Simulation summary

We ran scalar-relativistic r²SCAN on a free pair of neutral iron and cadmium atoms (unrestricted formalism, lowest electronic state obtained) and found that its net number of unpaired spins (1.6 Å apart) is 4, its net number of unpaired spins (1.8 Å apart) is 4, its net number of unpaired spins (2 Å apart) is 4, its net number of unpaired spins (2.2 Å apart) is 4, its net number of unpaired spins (2.4 Å apart) is 4 and its net number of unpaired spins (2.6 Å apart) is 4.
We ran scalar-relativistic r²SCAN on a free pair of neutral boron and chromium atoms (unrestricted formalism, lowest electronic state obtained) and found that its net number of unpaired spins (0.35 Å apart) is 1, its net number of unpaired spins (0.4 Å apart) is 1, its net number of unpaired spins (0.45 Å apart) is 1, its net number of unpaired spins (0.5 Å apart) is 1, its net number of unpaired spins (0.6 Å apart) is 3 and its net number of unpaired spins (0.7 Å apart) is 3.
When a free pair of neutral molybdenum and tellurium atoms (unrestricted formalism, lowest electronic state obtained) is calculated with scalar-relativistic r²SCAN, the net number of unpaired spins (0.35 Å apart) is 2, the net number of unpaired spins (0.4 Å apart) is 2, the net number of unpaired spins (0.5 Å apart) is 6, the net number of unpaired spins (0.6 Å apart) is 2, the net number of unpaired spins (0.7 Å apart) is 0.00 and the net number of unpaired spins (0.8 Å apart) is 0.00.
When an isolated pair of neutral Fe and As atoms (lowest electronic state found, spin-unrestricted) is calculated with scalar-relativistic Hartree-Fock (remark: unlike r2SCAN's), the net number of unpaired spins (1.6 Å apart) is 3, the net number of unpaired spins (1.8 Å apart) is 3 and the net number of unpaired spins (2 Å apart) is 3.
When a free pair of neutral rhodium and tungsten atoms (unrestricted formalism, lowest electronic state obtained) is calculated with scalar-relativistic r²SCAN, the net number of unpaired spins (0.4 Å apart) is 3, the net number of unpaired spins (0.45 Å apart) is 5, the net number of unpaired spins (0.5 Å apart) is 5, the net number of unpaired spins (0.6 Å apart) is 5, the net number of unpaired spins (0.7 Å apart) is 5 and the net number of unpaired spins (0.9 Å apart) is 3.
We ran scalar-relativistic Hartree-Fock on a free pair of neutral potassium and molybdenum atoms (unrestricted formalism, lowest electronic state obtained) (remark: unlike r2SCAN's) and found that its net number of unpaired spins (1.4 Å apart) is 5, its net number of unpaired spins (1.5 Å apart) is 5 and its net number of unpaired spins (1.6 Å apart) is 5.
We ran scalar-relativistic CCSD(T) on a free pair of neutral sodium and aluminum atoms (unrestricted formalism, lowest electronic state obtained) (remark: unlike r2SCAN's) and found that its net number of unpaired spins (2.6 Å apart) is 0.00.
When an isolated pair of neutral Sr and Au atoms (lowest electronic state found, spin-unrestricted) is calculated with scalar-relativistic r²SCAN, the net number of unpaired spins (0.35 Å apart) is 3, the net number of unpaired spins (0.4 Å apart) is 3, the net number of unpaired spins (0.45 Å apart) is 3, the net number of unpaired spins (0.5 Å apart) is 3, the net number of unpaired spins (0.6 Å apart) is 3 and the net number of unpaired spins (0.7 Å apart) is 3.